Simulation summary

Calculations on HfTaS2Se2 (C2/m) with HISS yield a theoretical band gap of 0.00 eV.

With MS-PBEl, we obtain for a 2D sheet of platinum(IV) selenide (PtSe₂) (R3̄m) (2 layers) an IP of 5.30 eV.

With r2SCAN+D3(BJ)-ATM, we obtain for the (110) surface of Li2CaGe (Fm-3m) (13.9 Å film) (remark: doubtful) a WF of 2.80 eV.

Calculations on a neutral vacancy on the Cu sublattice in Cu₂MnSiSe₄ (I4̄2m) (32-atom cell) with r2SCAN meta-GGA yield a net spin magnetic moment per cell of 19 μ_B and a maximum site-projected spin moment of 4.411 μ_B.